DFT results

| Formula | Space group | Functional | Result |
|---|---|---|---|
| MnNi2Au | P4/mmm | r2SCAN meta-GGA | average volume per atom 13 Å3/atom |
| Ba3Pd7Sn2 | #166 | r2SCAN meta-GGA | absorption cross section per unit volume of a small sphere in water from 400 to 700 nm 19 μm²/μm³; absorption cross section per unit volume of a small sphere in water from 700 to 1350 nm 6.1 μm²/μm³ |